Computed values

| Crystal | System | Functional | Remark | Ground-state intrinsic atomic orbital charge q_IAO of N [e] |
|---|---|---|---|---|
| Si3N4 on the polar faces of Al0.25Ga0.75N | N atom (bonded to 2 Si at 1.74 to 1.75 Å and 1 Ga at 1.96 Å; 0.0 Å from the defect's centre; 1.3 Å into the amorphous Si3N4 from the interface at the metal face (0001) of Al0.25Ga0.75N) at an N dangling bond (backed by two Si and one Ga) (charge 0; spin moment 1 μB; 1.3 Å into the amorphous Si3N4 from the interface at the metal face (0001) of Al0.25Ga0.75N) in a stack | HSE06 | one small model of the interface; the carrier is trapped on other atoms nearby | -1.00 |
| amorphous Al2O3 on amorphous InGaZn4O7 | added N atom (bonded to 1 O at 1.35 Å and 2 In at 2.17 to 2.18 Å; 6.1 Å into the amorphous InGaZn4O7 from the interface) at N on O's site with added H (charge +3; spin moment 1 μB; 5.8 Å into the amorphous InGaZn4O7 from the interface) in a stack | HSE06 | one small model of the interface; includes a wider rearrangement of the stack; atoms move off their sites | -0.35 |